First-principles data

## HfPtSi [P21/m, No. 11]
PBEsol results
remark: without LO-TO splitting
highest zone-center phonon: 394 cm-1

## perovskite GdMnO3, (001) face, 10.6 Å thick
PBEsol+DMFT results
remark: not the ground state
largest lasting moment of a d shell in the paramagnet: 3.876 μB
largest instantaneous moment of a d shell: 3.969 μB

## Y5SiSe5 [C2/m, No. 12], (100) face, 18.2 Å thick
HSE12 results
computed band gap: 0.0 eV

## K2CuNbSe4 [Fddd, No. 70], (010) face, 13.4 Å thick
r2SCAN results
electron affinity: 3.3 eV

## AuAgSn4 [C2/m], Ga substituting for Sn, 1 in 16
HSE06 results
density of states within about 0.4 eV of the Fermi level: 0.357 states/eV per atom

## LaPdGe2 [Cmcm, No. 63]
r2SCAN+D3(BJ) results
density of states within about 0.2 eV of the Fermi level: 0.359 states/eV per atom

## BeZnS2 [Pmc21, No. 26], (010) face, 12.5 Å thick
PET-OMAD-S (machine-learned potential) results
surface energy: 0.6 J/m2

## KCoCl3, thin film exposing the (10-10) face, around 12 Å in thickness, indices relative to the ordered structure's axes, outermost K exchanged for Rb
HISS results
largest spin moment on one atom: 2.701 μB

## Sb2S3 [P-1, No. 2], germanium at the antimony position (site 3 of 4), 1 out of 16
LDA results
remark: doubtful: it includes the strain energy of another functional's geometry
substitution energy: 0.7 eV

## MgCu2SiSe3Te [Cm, No. 8], (010) face, 16.3 Å thick
LDA results
computed smallest direct gap: 1.115 eV

## In3SbS6 [P21/m], (010) surface, 7.7 Å film
HSE06 results
ionization potential: 6.8 eV

## Cu3TaNbO8 [P1]
PBEsol results
remark: not the ground state
spin polarisation near the Fermi level: -7.93 %
shear modulus (Hill average): 49.33 GPa
Young's modulus (Hill average): 129.3 GPa
largest spin moment on one atom: 0.564 μB
energy of mixing from Cu3Nb2O8 and Cu3Ta2O8 in the P-1 structure: 0.249 meV/atom
Poisson's ratio (Hill average): 0.311

## Yb2CN2O2 [P-3m1, No. 164], sulfur at the nitrogen position, 1 out of 8
PET-OMat-S (machine-learned potential) results
substitution energy: 2.7 eV

## Ba2Ca2SbBiS [I4mm], Se substituting for S, 1 in 5
SevenNet-l3i5 (machine-learned potential) results
substitution energy: 0.7 eV

## HgZn2Se2Te [P3m1], (11-20) surface, 4.2 Å film
r2SCAN results
ionization potential: 5.8 eV

## BaRu2BP [I4mm, No. 107]
TM results
remark: doubtful: it includes the strain energy of another functional's geometry
formation energy: -0.6 eV/atom

## Pd3PtP2Te6 [P-3m1]
MACE-MPA-0 (machine-learned potential) results
elastic Debye temperature: 175.8 K

## YMoN3 [C2/c, No. 15], (001) face, 5.8 Å thick
HISS+SOC results
remark: doubtful: it includes the strain energy of another functional's geometry
surface energy: 1.4 J/m2

## Zr5Se7O [R3m, No. 160]
MACE-MPA-0 (machine-learned potential) results
shear modulus (Hill average): 32.40 GPa
Young's modulus (Hill average): 81.47 GPa
highest zone-centre vibration of the computed cell: 348.9 cm⁻¹
energy of mixing from Zr5O8 and Zr5Se8 in the R-3m structure: 9.276 meV/atom
Poisson's ratio (Hill average): 0.257
longitudinal speed of sound in a polycrystal: 4.227 km/s

## RbSnCl3 [P21/m], (100) surface, 11.0 Å film
HSE06 results
electron affinity: 2.3 eV

## TaCrP [P-62m, No. 189]
r2SCAN results
elastic Debye temperature: 422.2 K

## Lu3Al5O12 [Ia-3d], Ti substituting for Lu, 1 in 12
HSE06 results
substitution energy: 2.4 eV

## ordered W0.8Mo0.2S2 [R3m, No. 160], neutral tungsten-site vacancy (site 4 of 4), periodic cell with 45 atoms
r2SCAN0 results
computed widest gap near the Fermi level: 1.158 eV
computed gap between filled and empty levels: 1.158 eV

## Sc4Rh5In [P4/mmm], (101) surface, 12.6 Å film
r2SCAN results
work function: 3.4 eV

## Mg4In2N [I41/amd, No. 141], (110) face, 4.6 Å thick
r2SCAN+rVV10 results
density of states within about 0.2 eV of the Fermi level: 0.309 states/eV per atom

## AgAlSiS4 [I-4], Ni substituting for Al, 1 in 5
PBEsol results
net spin moment of the cell: 3 μB
largest spin moment on one atom: 1.270 μB

## Hf2Au8Zn [Immm, No. 71]
PBEsol results
formation energy: -0.4 eV/atom

## NiNbO4 [C2/m, No. 12], (100) face, 11.4 Å thick
r2SCAN results
mean distance to the nearest neighbour: 1.873 Å
distance between the film's outermost nuclei: 10.04 Å
shortest distance between two atoms: 1.776 Å

## Ba2SrO3 [Immm, No. 71]
MACE-MPA-0 (machine-learned potential) results
volume: 20 Å³/atom

## GaAl5P5As [Pm, No. 6], tellurium at the phosphorus position (site 1 of 5), 1 out of 10
HSE06 results
computed widest gap near the Fermi level: 1.618 eV
computed gap between filled and empty levels: 0.000 eV

## CaLa2In9 [P4/mmm, No. 123], neutral indium-site vacancy (site 2 of 4), 24-site supercell, all Δμ = 0 relative to the elemental phases
MS0 results
remark: doubtful: it includes the strain energy of another functional's geometry
formation energy: 1.5 eV

## Y2C electride, (10-11) face, 6.1 Å thick
r2SCAN results
surface energy: 1.3 J/m2